Computed values

LiSbSe2 (R-3m) | DFT (LDA) | elastic stiffness constant C13 30.83 GPa | elastic stiffness constant C33 70.19 GPa | elastic stiffness constant C44 31.71 GPa | Poisson's ratio (Voigt–Reuss–Hill average) 0.244 | longitudinal sound velocity vl (polycrystalline) 4.081 km s⁻¹ | polycrystalline transverse sound velocity 2.375 km s⁻¹
Y2ZnAl (P4/mmm, #123) | DFT-r2SCAN | elastic stiffness constant C13 52.70 GPa | elastic stiffness constant C33 100.0 GPa | elastic stiffness constant C44 64.61 GPa | Poisson's ratio (Voigt–Reuss–Hill average) 0.235 | longitudinal sound velocity vl (polycrystalline) 5.045 km s⁻¹ | polycrystalline transverse sound velocity 2.970 km s⁻¹
GaBP2 (R3m, #160) | vdW-DF3-opt2 | elastic stiffness constant C13 47.88 GPa | elastic stiffness constant C33 271.0 GPa | elastic stiffness constant C44 66.26 GPa | Poisson's ratio (Voigt–Reuss–Hill average) 0.213 | empirical-model Hv 11.52 GPa | longitudinal sound velocity vl (polycrystalline) 7.490 km s⁻¹
CsFe2P2 (I4/mmm, #139), on the lattice of CsFe2As2 | DFT-PBEsol | elastic stiffness constant C13 22.99 GPa | elastic stiffness constant C33 52.04 GPa | elastic stiffness constant C44 16.78 GPa | Poisson's ratio (Voigt–Reuss–Hill average) 0.200 | longitudinal sound velocity vl (polycrystalline) 3.516 km s⁻¹ | polycrystalline transverse sound velocity 2.154 km s⁻¹
CoPdSi2 (P4mm, #99) | DFT-PBEsol | elastic stiffness constant C13 154.4 GPa | elastic stiffness constant C33 291.7 GPa | elastic stiffness constant C44 117.2 GPa | Poisson's ratio (Voigt–Reuss–Hill average) 0.377
Sr2RhAl (R3m, #160) | DFT (LDA) | elastic stiffness constant C13 18.45 GPa | elastic stiffness constant C33 35.68 GPa | elastic stiffness constant C44 4.64 GPa | Poisson's ratio (Voigt–Reuss–Hill average) 0.421 | longitudinal sound velocity vl (polycrystalline) 3.138 km s⁻¹ | polycrystalline transverse sound velocity 1.156 km s⁻¹
Fe2AgMg3 (P4/mmm) | DFT-PBEsol | elastic stiffness constant C13 64.56 GPa | elastic stiffness constant C33 112.8 GPa | elastic stiffness constant C44 67.89 GPa | largest on-site spin moment 2.414 Bohr magnetons | Poisson's ratio (Voigt–Reuss–Hill average) 0.267 | longitudinal sound velocity vl (polycrystalline) 5.248 km s⁻¹
EuRuAs (P4/nmm, #129) | HSE06+D3(BJ) | elastic stiffness constant C13 53.90 GPa | elastic stiffness constant C33 88.14 GPa | elastic stiffness constant C44 33.84 GPa | largest on-site spin moment 7.110 Bohr magnetons | Poisson's ratio (Voigt–Reuss–Hill average) 0.252 | longitudinal sound velocity vl (polycrystalline) 4.051 km s⁻¹